At the r²SCAN+rVV10 level, the RuAl₂(111)/cubic BN(110) interface shows a work of separation per unit area of 1.67 J m⁻², a minimum interfacial distance of 1.89 Å and a potential step due to the interface dipole of -0.450 eV. At the r²SCAN+rVV10 level, the Mo(100)/AlSb(100) interface, fit 2 shows a minimum interfacial distance of 2.61 Å and a potential step due to the interface dipole of -1.22 eV. At the DFT-r2SCAN level, Au3Ru on amorphous SiO2 (remark: a learned potential made the glass) shows an EWF of 4.81 eV, a work function Φ of the detached electrode of 5.08 eV and an unrelaxed W_sep of 0.128 J m⁻². At the r²SCAN+rVV10 with HSE06 band edges level, Fm-3m NdTe(100) on Pca21 ZrO2(100) (remark: this method failed a lab check: a barrier's change between two metals on one substrate; 4f levels left out) shows an electron injection barrier of 0.852 eV and a hole injection barrier of 4.65 eV.